Computed values

Calculations on N on O's site in amorphous In-Zn oxide (In:Zn = 5:1) (at an O site originally bonded to In at 2.05 Å, In at 2.09 Å, In at 2.09 Å) with HSE06 (relaxed in HSE06) (remark: a learned potential made the glass; not checked against measurements, and a related check on crystals missed; one site in one model; may include the glass's own relaxation; includes a lasting rearrangement of the glass) yield a correlation energy U including structural relaxation of -0.81 eV.